{"compound": "Li₂TaSbO₆", "space_group": "R3̄, #148", "method": "PBE+U", "calculated lowest direct band-gap energy E_dir [eV]": 3.497}
{"compound": "LaYIn₂O₆", "space_group": "P3m1, #156", "system": "at 9 gigapascals", "method": "GW (G₀W₀@PBE)", "calculated lowest direct band-gap energy E_dir [eV]": 2.951}